DFT results

At the r2SCAN level, a Ga atom (neighbours O at 1.84, 1.86, 1.87 and 1.89 Å; nearest metal Ga at 3.07 Å; 6.39 Å from the defect) at an O vacancy holding one H (charge 0; as H on metal; the missing O was bonded to 1 In and 2 Zn; nearest metals Zn at 1.9 Å, In at 2.4 Å, Zn at 2.9 Å, Ga at 3.1 Å and Ga at 3.4 Å) in amorphous InGaZnO4 of low density (5.24 g/cm³) (remark: a learned potential made the glass; the structure isn't a minimum in HSE06; this form is never the stable one in HSE06) shows a site-projected s spin magnetisation (PAW sphere) of 0.002 electrons, a l = 1 projected spin population in the atom's PAW augmentation sphere of 0.001 electrons and an on-site d spin population (PAW sphere) of 0.001 electrons.
At the r2SCAN+SOC + Boltzmann transport with a constant mean free path level, Ga$_{3}$Pd$_{5}$ (Pbam) (r2SCAN structure, axes c < a < b) (remark: the same calculation in r2SCAN missed its lab check; a component's sign depends on the scattering that is assumed) shows an ordinary Hall coefficient for B ∥ a and ω$_{cτ}$ ≪ 1 at 295 K (R$_{H}$ < 0 for electrons) of -2.35 ×10⁻¹⁰ m³/C, a low-field Hall coefficient R$_{0}$ for H ∥ b at T = 295 K of -4.35 ×10⁻¹⁰ m³/C, an ordinary Hall resistivity per unit field ρ$_{H}$/B at 295 K for weak B along c (negative for electron-like conduction) of -4.02 ×10⁻¹⁰ m³/C and an ordinary Hall coefficient R$_{0}$ in the weak-field limit at 295 K, averaged over directions (negative for electron-like carriers) of -3.57 ×10⁻¹⁰ m³/C.
At the HSE06 level, Pd on Hf's site in monoclinic HfO2 (P21/c) (net spin 1 μB at charge -3 and 0 μB at charge -4) (remark: it has rearranged away from the named sites; a lower electronic state was found; such values missed their lab check) shows a relaxation energy in charge state -3, from the equilibrium geometry of charge state -4 of 1.92 eV and a relaxation energy in charge state -4, from the equilibrium geometry of charge state -3 of 1.93 eV.
At the PBEsol on rescaled r2SCAN geometries level, cleavage through a sheet of Ag on Cu sites in the (111) plane of Cu (Fm-3m) (4.52 Ag per nm² or 1 per 4 primitive cells of the plane, neutral cell, cut between atomic planes 2.06 Å apart) (remark: not checked against measurements) shows a change in unrelaxed cleavage energy per Ag atom with respect to the pristine crystal of -0.40 eV, a peak cohesive stress in unrelaxed cleavage, approximated by the stress at r2SCAN's peak-stress opening of 21.6 GPa and a relative change in maximum cleavage stress with respect to the pristine crystal, estimated at the separation where the r²SCAN traction peaks of -8.8 %.
At the ωB97M-V/C-PCM//B3LYP-D4 level, the SiH$_{2}$(NH$_{2}$)–NHSiH$_{3}$ + HF reaction in water (Si–N cleavage, cluster model of H-rich nitride or polysilazane) (3 further explicit waters, etchant at 1 mol/L, associative path) (remark: this method missed its lab check) shows a ΔG(separated reactants → reactant complex) at 25 °C of 15.9 kJ/mol, a free energy of the Si–F bond-forming transition state TS1 relative to the isolated reactants at 25 °C of 26.9 kJ/mol, a Gibbs free energy of the first intermediate (adduct) relative to the separated reactants at 25 °C of -39.5 kJ/mol, a ΔG‡ of TS2 measured from the separated reactants at 25 °C (Si–O formation with 2 H transfers) of 23.6 kJ/mol, a G(INT2, adduct) − G(separated reactants) at 25 °C of -43.1 kJ/mol and a Gibbs energy ΔG of the post-reactive complex relative to the reactants at infinite separation (25 °C) of -71.2 kJ/mol.
At the HSE06-D3(BJ)//r2SCAN+rVV10 with a ωB97M-V cluster correction level, the etch step (*O)2Si(OH)2 + H2O(g) + NH3(g) → (*O)Si(OH)3 + *OH + NH3(g) (H2O breaking the Si-O back bond, with NH3 as the proton's relay) on α-quartz SiO$_{2}$(0001) with a geminal silanol density of 9.7 nm⁻² (1.44 nm² cell) (remark: r2SCAN+rVV10 missed its lab check on barriers) shows an E(TS) − E(adsorbed reactants) of 1.45 eV, a saddle-point energy relative to the separated-reactant asymptote of 0.39 eV and a reverse barrier from the adsorbed products of 0.17 eV.
According to r2SCAN, O vacancy in amorphous In–Ga–O with a cation ratio In:Ga of 1:2 (mean over sites) (remark: a learned potential made the glass; probably too shallow; leaves out levels buried in the valence band, so may be too shallow; some of its traps are shallow in r2SCAN, and may ionise in a larger cell) has a filled Kohn-Sham defect level relative to the conduction band minimum, charge 0 of -1.10 eV.
According to LAK on r2SCAN geometries, an O atom (bonded to 2 In, 1 Ga and 1 Zn; 2.95 Å from the defect) at interstitial H (charge -1; as H on metal; nearest metals Zn at 1.7 Å, Ga at 1.9 Å, Zn at 2.6 Å, Ga at 2.9 Å and In at 3.0 Å) in a-InGaZnO (In:Ga:Zn = 1:2:1) (remark: such values missed their lab check; a learned potential made the glass; usually not the lowest form at this charge; includes a lasting rearrangement of the glass) has a C_Q(¹⁷O) of 2.84 MHz.
According to RPBE ΔSCF on r2SCAN+rVV10 geometries, an F atom (bonded to Ru of the surface; F-surface Ru 2.01 Å) of reacted ClF3 (split into ClF2 (on Ru) and F (on Ru)) on Ru(0001) surface with a monolayer of hydrogen adsorbed at fcc hollow sites (coverage 0.99 per nm²) (remark: its lab check passed, but had no case like this; other products may be lower) has a BE(F 1s) relative to the Fermi edge with single-line experimental calibration of 681.97 eV.
According to r2SCAN+rVV10, a single Sn atom on free-standing graphene with a three-atom vacancy (at the transition state for passing through) has a vertical distance from the sheet midplane of 0.01 angstrom, a Sn Bader charge of 1.62 e, a site-projected moment of Sn (Hirshfeld scheme) of 0.00 μB, a total magnetic moment of 0 μB, a r$_{min}$(Sn–C) of 2.03 angstrom and a ΔE$_{def}$(sheet) of 3.48 eV.
According to r2SCAN+rVV10, the Co(CO)$_{3}$(NO)/α-Al$_{2}$O$_{3}$(0001) adsorption system, fluorinated surface with 15.3 bridging fluorine atoms/nm² (coverage 0.73 per nm², intact) has a Bader charge on the adsorbate (net, positive for electron loss) of 0.02 e and a shift in the local vacuum level above the surface upon adsorption of 0.06 eV.
At the r2SCAN with HSE06 band edges level, the As interstitial (As$_{i}$) in B4 ZnO (in the growth that favours it most, with chemical potentials relative to the elements of 0 eV for As) (remark: a lower state may be missing; an unsure finite-size correction; not checked against measurements) shows an energy of formation for net charge +3 with the electron chemical potential at the VBM of -0.98 eV and a defect formation energy with E$_{F}$ halfway between the VBM and CBM of 2.83 eV.
At the PBE0-D3(BJ) level, the gas-phase reaction BCl2(OtBu) → BCl2(OH) + Me2C=CH2 shows a transition-state imaginary wavenumber (magnitude) of 845 1/cm, a length of the C-H bond being cleaved at the first-order saddle point of 1.212 angstrom, a length of the O-C bond being cleaved at the first-order saddle point of 2.358 angstrom and a d(O-H) of the forming bond in the transition state of 1.507 angstrom.
According to rev-vdW-DF2, SiI$_{2}$OH* dissociation to SiIOH* + I* over the Ru/Si-terminated CsCl-type RuSi(110) slab (remark: not checked against measurements) has an energy of reaction with all species adsorbed separately of 0.05 eV.
At the HSE06 on r2SCAN geometries level, an In atom (bonded to 5 O; 3.77 Å from the defect) at an O vacancy (charge +2; the missing O was bonded to 3 In; nearest metals In at 2.2 Å, In at 2.4 Å, In at 2.6 Å, In at 3.2 Å and In at 3.6 Å) in amorphous In$_{2}$O$_{3}$ (a-In$_{2}$O$_{3}$) (remark: such values missed their lab check, which had only other elements; a learned potential made the glass) shows a ¹¹⁵In quadrupolar coupling constant C_Q of -210 MHz.
According to r2SCAN, monoclinic (P21/c) Hf0.5Zr0.5O2 with La on 12.5% of the cation sites, Ge on 6.25% of the cation sites and compensating vacancies on 3.12% of the O sites (stress-free, one quasi-random Hf13Zr13La4Ge2O62 cell) (remark: not checked against measurements) has a min(a$_{pc}$, b$_{pc}$, c$_{pc}$) of 5.186 angstrom, an intermediate pseudocubic lattice parameter of 5.214 angstrom and a largest pseudocubic lattice parameter of 5.346 angstrom.
According to ωB97X-D3(BJ), gaseous MoF5(SMe)⁺ (doublet, cation of: pentafluoro(methanethiolato)molybdenum) has a max. Hirshfeld spin on any one F atom of 0.01 and a Hirshfeld spin population on the methanethiolato ligand of 0.97.
According to B2GP-PLYP-D3(BJ)//ωB97X-D3(BJ), the gas-phase dissociative ionization e⁻ + AlEt2Cl → AlEt2 + Cl⁺ + 2 e⁻ (remark: not checked against measurements) has a thermodynamic threshold energy at 0 K of 18.11 eV.
According to scalar-relativistic ωB97M-V, an isolated pair of neutral Ga and Mo atoms (lowest electronic state found, relative to the separate atoms) (remark: not checked against measurements) has an interaction energy at a separation of 1.3 Å of 39.27 eV, an interaction energy at a separation of 1.4 Å of 25.40 eV, an interaction energy at a separation of 1.5 Å of 16.22 eV, an interaction energy at a separation of 1.6 Å of 10.21 eV, an interaction energy at a separation of 1.8 Å of 3.748 eV and an interaction energy at a separation of 2 Å of 1.093 eV.
At the rev-vdW-DF2 on r2SCAN+rVV10 geometries level, the reaction Si-O + NH3 → Si-NH2 + H-O of one molecule with one Si-O bond in amorphous Si2N2O (at one 1.63 Å bond picked for a low transition state, with the attacked Si bonded to 3 O and 1 N, and the leaving O to 2 Si at an angle of 120° to the bond) (remark: the same calculation in r2SCAN+rVV10 missed its lab check on reaction energies; a learned potential made the glass; the attacked bond doesn't fully break) shows an E(product) − E(empty glass) − E(free molecule) of -0.24 eV.
At the PBEsol ΔSCF on r2SCAN+rVV10 geometries level, a C atom (bonded to 3 H and C; one of 3 alike) of intact adsorbed AlEt3 on amorphous Si3N4 with 4.3 NH2 and 4.3 NH per nm² (coverage 0.86 per nm²) (remark: not checked against measurements; one small patch, and a learned potential made the glass; the surface is metastable, as it has a lower form) shows a ΔE$_{B}$(C 1s) relative to C bound to 3 H and C in the free Al(C2H5)3 molecule of -2.23 eV.
At the r2SCAN+rVV10 level, a t-Hf$_{0.5}$Zr$_{0.5}$O$_{2}$ (100) slab in vacuum (P42/nmc, 8 cation layers) (indexed on a 3.6 × 3.6 × 5.2 Å cell, Hf and Zr in alternate planes, 2×1 cell, bare) (remark: not checked against measurements; it may have no barrier to the lower form; only metastable) shows a mean bond length of O bound to 1 cation (at the face with the higher vacuum level) of 1.75 Å, a mean Bader charge of O bound to 1 cation (at the face with the higher vacuum level) of -1.04 e, a ⟨M–O⟩ bond length of 2-coordinated O at the higher-vacuum-level termination of 2.06 angstrom, an average net Bader charge of O with 2 cation neighbors at the face with the higher E$_{vac}$ of -1.31 e, a ⟨M–O⟩ bond length of 3-coordinated O at the higher-vacuum-level termination of 2.11 angstrom and an average net Bader charge of O with 3 cation neighbors at the face with the higher E$_{vac}$ of -1.31 e.
At the rev-vdW-DF2 level, the dissociation of adsorbed RhCl(PF3) into adsorbed Rh(PF3) and Cl on Rh(111) (remark: this method puts whole depositions too far uphill) shows an energy of reaction with all species adsorbed separately of 0.29 eV.
At the B2GP-PLYP-D3(BJ)//ωB97X-D3(BJ) level, the gas-phase dissociative ionization e⁻ + AgCl(C2H4) → AgCl + C2H4⁺ + 2 e⁻ (remark: not checked against measurements) shows a thermodynamic threshold energy at 0 K of 11.47 eV.
According to ωB97X-D3(BJ), gaseous IrOF⁻ (doublet, anion of: fluorooxoiridium) has a net atomic charge of iridium in the Hirshfeld scheme of -0.25 e, a net atomic charge of oxygen in the Hirshfeld scheme of -0.40 e, a net atomic charge of fluorine in the Hirshfeld scheme of -0.35 e, an Ir Hirshfeld spin population of 0.69, an O Hirshfeld spin population of 0.24 and a F Hirshfeld spin population of 0.06.
According to r2SCAN, the B–vacancy complex (B$_{Ga}$–V$_{As}$) in zinc-blende GaAs (charge +1, atom: As with 1 B at 2.05 Å and 3 Ga at 2.51 to 2.52 Å, 2.1 Å from the defect) (remark: the vacancy's electrons may be shared out unevenly) has a ground-state Bader charge of As of -0.52 e and a change in As Bader charge relative to the perfect crystal of 0.15 e.
At the rev-vdW-DF2 level, SiH$_{2}$Cl* dissociation to SiH$_{2}$* + Cl* on the NiSi(111) surface exposing both Ni and Si (remark: this method missed its lab check) shows a forward barrier E$_{a}$,fwd, referenced to the adsorbed reactant of 0.37 eV.
At the HSE06 on r2SCAN+rVV10 geometries level, Ge-substituted wurtzite Al$_{0.75}$Sc$_{0.25}$N (cation-site fraction 6.25%) with compensating cation vacancies (cation-site fraction 2.08%) (stress-free, one quasi-random Al32Sc12Ge3N48 cell, uniform polarization reversal through the layered hexagonal structure) shows a computed band-gap energy (at the transition state) of 3.28 eV.
At the r2SCAN level, an O atom (bonded to 1 In and 3 Zn; to 3 Zn without the defect; 3.71 Å from the defect) at interstitial H (charge -1; as a hydroxyl; nearest metals Zn at 2.4 Å, In at 2.5 Å, Zn at 2.6 Å, In at 2.6 Å and Zn at 2.8 Å) in a-InZnO (In:Zn = 1:3) (remark: not checked against measurements; a learned potential made the glass; metals trap two of the electrons, and in HSE06 such forms are almost never as stable as charge +1; includes a lasting rearrangement of the glass; without the cell's charged background, about 0.2 eV higher per unit of positive charge; with the core hole its sign may differ) shows an initial-state oxygen 1s core-electron binding energy minus its mean value in the film without defects of -0.15 eV and an initial-state ΔBE(O 1s) vs. the same atom without the defect of -0.06 eV.
According to r2SCAN + Boltzmann transport with electron-phonon scattering, cubic Laves phase W$_{2}$Hf (remark: this method missed its lab check on Hall coefficients for a constant mean free path) has a low-field Hall coefficient R$_{0}$ at T = 295 K of 1.68 ×10⁻¹⁰ m³/C and a phonon-limited Hall mobility μ$_{H}$ at 295 K of 16 cm2/V·s.
At the HSE06-D3(BJ)//r2SCAN+rVV10 with a ωB97M-V cluster correction level, the reaction Si-H* + AlCl3 → Si-AlCl2* + HCl (ligand exchange on a hydrogen-ended surface) on Si(111) slab whose topmost Si atoms each carry one H (1.15 nm² cell) (remark: not checked against measurements) shows an E(TS) − E(adsorbed reactants) of 1.80 eV, a saddle-point energy relative to the reactant asymptote of 1.08 eV, a reverse barrier from the adsorbed products of 0.65 eV and an overall ΔE‡ including the desorption step (greatest rise from any state to any that follows it) of 1.80 eV.
At the scalar-relativistic Hartree-Fock level, an isolated Rh⁰–Lu⁰ atom pair (lowest electronic state found, relative to the separate atoms) (remark: not checked against measurements) shows an interaction energy at a separation of 1.4 Å of 28.96 eV, an interaction energy at a separation of 1.5 Å of 17.09 eV, an interaction energy at a separation of 1.6 Å of 9.863 eV, an interaction energy at a separation of 1.8 Å of 2.971 eV and an interaction energy at a separation of 2 Å of 0.590 eV.